At the HSE06 level, triclinic MgGa2Se2Te2 (P1) shows a calculated energy gap of 2.41 eV.

According to optPBE-vdW, Ti_In in WZ indium(III) phosphide (1 in 24) (remark: doubtful: the moment doesn't fit the electron count, so bands are partly filled on this k-mesh) has a net spin magnetisation per cell of 0.750 μ_B and a highest spin moment of any atom of 0.563 μ_B.

According to PBEsol, the (0001) surface of BiAs3 (R-3m) (3.7 Å film) has a specific surface energy of 0.23 J/m^2.

At the r²SCAN+SOC level, Pd_Y (8-fold site) in Mn5Si3-type Y5Si3 (5% Pd) shows a N(E) within ~0.4 eV of E_F of 0.542 states/eV per atom.

According to MACE-MPA-0 (machine-learned potential), a (11-20)-oriented rhombohedral MnFe3Co3 surface (R3m) (3.7 Å film) has a specific surface energy of 2.45 J/m^2.

At the r2SCAN level, Zr_Ta in hexagonal TaCrGaC (P-6m2) (1 in 8) shows a unit-cell edge length a of 3.046 Å, a cell parameter along the c axis of 13.11 Å, an average distance from the dopant site to its 3 nearest neighbors of 2.284 Å and a lattice volume change on a per-atom basis of 1.247 %.

At the HSE06 level, a (100)-oriented monoclinic Mg2Cd3Te5 surface (C2) (20.4 Å film) shows an IP of 5.76 eV.

At the HSE06 level, a (100)-oriented tetragonal CaIrCoSi2 surface (I-4m2) (7.9 Å film) (remark: doubtful: it includes the strain energy of another functional's geometry) shows a specific surface energy of 2.01 J/m^2.

At the PBEsol level, a (010)-oriented double perovskite La2ZnRhO6 surface (11.3 Å film) shows a N(E) within ~0.2 eV of E_F of 0.537 states/eV per atom, a spin polarization near E_F of -60.57 % and a highest spin moment of any atom of 0.547 μ_B.

At the vdW-DF-C09 level, the (101) surface of Sc3PdAg2 (P4/mmm) (9.5 Å film) shows a N(E) within ~0.2 eV of E_F of 0.985 states/eV per atom.

According to PBEsol, Ce_La in monoclinic lanthanum vanadate (1 in 4) has a net spin magnetisation per cell of 1 μ_B and a highest spin moment of any atom of 0.850 μ_B.

According to HSE06, Cd_In in hexagonal indium(I) selenide (P6_3/mmc) (1 in 16) has a N(E) within ~0.4 eV of E_F of 0.169 states/eV per atom.

At the v2-sregTM level, a (101)-oriented tetragonal CrRu5Al4 surface (P4/mmm) (11.6 Å film) shows a N(E) within ~0.2 eV of E_F of 0.734 states/eV per atom, a spin polarization near E_F of 22.92 % and a highest spin moment of any atom of 1.887 μ_B.

At the HSE06 level, Bi_Sn in orthorhombic ZrSnS4 (Pmn2_1) (1 in 4) (remark: doubtful: it includes the strain energy of another functional's geometry) shows a substitutional energy of 1.23 eV.

At the r2SCAN level, a (110)-oriented tetragonal HfTi2C3 surface (I4/mmm) (13.3 Å film) shows a specific surface energy of 1.69 J/m^2.

According to HISS, the (100) surface of Sc3FeC4 (Immm) (5.0 Å film) has a N(E) within ~0.2 eV of E_F of 0.182 states/eV per atom, a spin polarization near E_F of 68.55 % and a highest spin moment of any atom of 3.163 μ_B.

According to r2SCAN, zircon-type EuCrO4 has a highest spin moment of any atom of 6.418 μ_B.

According to EAM (force field), CoCuAgAl2 (Cmcm) has a bulk modulus B_0 of 117 GPa.

At the rev-vdW-DF2 level, Na2HfI6 (R-3) (remark: doubtful) shows an electron effective mass m* of 1.52 mₑ.

According to r²SCAN+D3(BJ)-ATM, a (001)-oriented orthorhombic ScCu2Si surface (Cmcm) (9.5 Å film) has a calculated energy gap of 0.00 eV.

According to r²SCAN+rVV10, V_Ni^0 in cubic Y2IrNi (Fm-3m) (32-atom cell, from the pure elements) has an E_form of 0.10 eV.

At the PBEsol level, monoclinic CdMgZnS3 (Pm) shows an enthalpy of formation of -0.93 eV atom⁻¹.

According to PBEsol, orthorhombic MnFe3Pt (Fmm2) has a calculated energy gap of 0.00 eV.

According to PET-MAD-S 1.6 (machine-learned potential), Na_Zn^0 in rhombohedral NaZnSeH (R-3m) (32-atom cell, from the pure elements) has an E_form of 1.11 eV.